Computed values

supported Sn_3 cluster on bare β-phase Si₃N₄(0001), lowest form found, unreacted with the surface | PBEsol (remark: the same calculation in r2SCAN+rVV10 missed its lab check; the program warned about an electronic state; a cluster changed between flat and heaped in this method; the surface is metastable, as it has a lower form) | binding energy per atom against free atoms (positive if bound): 4.52 eV
gas-phase dissociative electron attachment e⁻ + RhCp(vtms) → Rh(vtms)⁻ + Cp, vtms: vinyltrimethylsilane | PBE0-D3(BJ)//ωB97X-D3(BJ) (remark: not checked against measurements) | thermochemical threshold energy at 0 K: 2.81 eV
bare (010) face of alpha-phase MoO₃, ligand transfer O* + SOF2 → O-SOF* + F*, which hands F to a top Mo atom (originally bonded to 6 O), 1.29 nm² cell | r2SCAN+rVV10 (remark: the slab may be too thin) | length of the new F-Mo bond in the product: 1.90 Å | length of the new S-O bond in the product: 1.65 Å
Nb₄N₃ in I4/mmm, tetragonal, Ti diffusion via vacancies, on Nb's site, paired with a vacancy of Nb | RPBE on r2SCAN geometries (remark: not checked against measurements) | solute-vacancy binding energy (positive if they attract): 0.00 eV
a bilayer of HfSSe (S-Hf-Se from the bottom) on GaSe midway between AbbA BcA and AbbA CaB stacking, sites lettered from the bottom, anions in capitals, strained to a common lattice | optB86b-vdW (remark: not checked against measurements) | electrostatic potential step (vacuum above minus below): -51.0 mV
S at the Σ7 (0001) twist grain boundary in hcp Ru, 0.75 solute atoms per nm² | RPBE (remark: the same calculation in r2SCAN missed its lab check) | segregation energy from its most stable site in bulk Ru (negative if bound) (most stable site): -1.36 eV
clean Ir(111), O atom (in CO; bonded to C) of the adsorbed product of the step W(CO)6 → W(CO)5* + CO*, coverage 0.98 per nm² | RPBE ΔSCF on r2SCAN+rVV10 geometries (remark: its lab check passed, but had no case like this; the product may have lower forms) | core-level O 1s binding energy (from the Fermi level, calibrated to one measured line): 532.01 eV
ZnInGaO₄ in R3m, rhombohedral, Asᵢ defect, ordered model, charge +3 | r2SCAN (remark: rough, as an atom is too loosely held to be harmonic) | on-site force constant of As (softest direction): 23.7 eV/Å² | on-site force constant of As (intermediate direction): 23.7 eV/Å² | on-site force constant of As (stiffest direction): 26.7 eV/Å²
RP-type layered perovskite Ba₅Ti₄O₁₃, stress-free, space group Fmm2, the ideal Ruddlesden-Popper cell's axes a ≤ b | PBEsol on r2SCAN+rVV10 geometries (remark: not checked against measurements) | mean Born effective charge of O along a: -2.95 e | mean Born effective charge of O along b: -2.95 e | mean Born effective charge of O along c: -2.96 e
4H-SiC in P63mc, Ca on Si's site, 4H polytype, charge -1, spin 1/2, on the quasi-cubic site of Si, about Cs symmetry, nucleus: C with 3 Si at 1.84 to 1.86 Å and 1 Ca at 2.23 Å, with the most spin | PBEsol on HSE06 geometries | isotropic ¹³C hyperfine coupling a: 42.1 MHz | axial ¹³C hyperfine coupling b (A∥ = a + 2b): 42.3 MHz | net spin on the atom (in its Voronoi cell): 0.448 electrons
GaP(110) (clean surface), etch step *PH2 + *PH → *P + PH3(g) (PH3 forming from PH2 and a neighbouring PH; once the site has reacted with 3 HBr), 1.25 nm² cell | HSE06-D3(BJ)//r2SCAN+rVV10 (remark: not checked against measurements; a better way to the gas may need less; the initial surface may have a lower form) | overall barrier (largest rise from any state to a later one, desorption included): 2.45 eV
SiH₃SiHSiH₃ adsorbed on silicon-terminated PtSi(011) (lattice axes b < a < c) with a precoverage of 5.1 F per nm², 1.58 nm² cell | optB88-vdW//rev-vdW-DF2 (remark: the same calculation in rev-vdW-DF2 missed its lab check on clean surfaces) | formation energy (against SiH4(g) and H2(g)): -0.48 eV | change in adsorption energy from the clean surface (positive if weaker): 0.71 eV